Simulation summary

Ca4Cr6MoO16 (space group Fmm2) by PBE+U => a-axis lattice constant 13.20 Å, b lattice parameter 13.39 Å, c lattice constant 10.36 Å
PbFCl-type bismuth(III) oxybromide, +0.75% uniaxial strain parallel to [100] by DFT (LDA) (remark: doubtful) => hole effective mass m_h* harmonically averaged over directions 1.057 m_0
HfO2 (space group P42/nmc), -3% biaxial strain in the (001) plane, other dimensions held by DFT-PBEsol => calculated electronic band gap 4.6 eV; vs observed: unstrained HfO2 (amorphous): band gap 5.7 eV (electron energy loss spectroscopy)
MoO2 (molybdenum(IV) oxide), isolated sheet by DFT-r2SCAN => ionisation energy 6.9 eV